Computed values

r2SCAN+rVV10 run on AcCr₄Se₈ (R-3m) finished: mean Bader basin volume (Cr) = 10.5 Å³, mean Bader basin volume (Ac) = 26.8 Å³, mean Bader basin volume (Se) = 31.8 Å³
HSE06 run on OSb₂Sr₂Zn₂ (P6₃/mmc) finished: calculated least direct gap = 1.73 eV, calculated band gap with spin-orbit coupling = 0.92 eV, calculated least direct gap with spin-orbit coupling = 1.50 eV
r2SCAN run on CaCuSi₂ (P2₁/m) finished: volume = 17.6 Å³/atom
r2SCAN run on Al₈La₃Sr (R3m) finished: volume = 22.6 Å³/atom
r2SCAN run on HfIn₂Li₂Pd₂Ti (P-4m2) finished: calculated least direct gap = 0.82 eV, calculated band gap with spin-orbit coupling = 0.61 eV
r2SCAN run on HoNiSn (P-62m) finished: interband ε2 (3 eV) = 19, interband ε2 (5 eV) = 9.0
r2SCAN run on Pd₅ScZr₄ (P4/mmm) finished: colour CIELAB (L*) = 79, colour CIELAB (a*) = 8, colour CIELAB (b*) = 32, colour CIELAB (C*) = 33
r2SCAN run on GeSc₃Te₂ (Fddd) finished: states at the Fermi level = 0.43 per eV per atom